ZnRb5GeBr3 (P-62m) was studied in r2SCAN meta-GGA, where its net moment equals 0.00 μB per atom.
Bi4Al4Sc (Pm) was studied in r²SCAN+rVV10, where its energy of formation equals -0.15 eV per atom.
Within r2SCAN meta-GGA, MoLuO3 (Immm) is found to have a net moment of 0.00 μB per atom.
Within r²SCAN+DMFT at 600 K, paramagnetic, V2Si2O7 (P-1) (double counting: following, bands: r2scan, kelvin: 600) is found to have a paramagnet's largest lasting local moment along one axis by DMFT of 1.98 μB and a largest instantaneous local moment along one axis by DMFT of 2.14 μB.
Within r2SCAN meta-GGA, OsFeO4 (P21212) is found to have a density of 8.22 g/cm³ and a cohesive energy of 5.39 eV/atom.
Within r²SCAN+rVV10, the (10-1) surface of KFeSe2 (C2/c) is found to have a surface energy of 0.44 J/m².
Within r²SCAN+rVV10, Ta2FeTe6 (P-1) is found to have an energy of formation of -0.27 eV per atom.
Fe3MnSi4 (R3) was studied in r2SCAN meta-GGA, where its largest atomic moment equals 2.23 μB, its magnetisation equals 0.68 T, its size of the spin polarisation at Fermi level equals 80 % and its lead of parallel spins over the best other order equals 12 meV per magnetic atom.
Mn3SiSe5 (Pmn21) was studied in r²SCAN+rVV10, where its net moment equals 0.00 μB per atom.
VMg3O4 (P2/m) was studied in HSE06 hybrid DFT, where its theoretical least direct gap equals 3.37 eV, its density equals 4.13 g/cm³ and its energy above competing phases equals -2 meV/atom.
Within r2SCAN meta-GGA, IrMn5Ti6 (Immm) is found to have a largest atomic moment of 1.81 μB, a magnetisation of 0.23 T and a size of the spin polarisation at Fermi level of 76 %.
Within HSE06 hybrid DFT, CoMn2O6H (Pmn21) is found to have a theoretical band gap of 2.53 eV.
IrCrSi2 (Pna21) was studied in r2SCAN meta-GGA (remark: the magnetic order is undecided), where its net moment equals 0.00 μB per atom.
ZnGeF4 (R-3m) was studied in r2SCAN meta-GGA, where its energy of formation equals -2.32 eV per atom.
Within r²SCAN+U, Ti2Si2O7 (P21/c) is found to have a density of 3.62 g/cm³ and an energy above competing phases of -1 meV/atom.
Within r2SCAN meta-GGA, In3YO6 (R-3) is found to have a net moment of 0.00 μB per atom.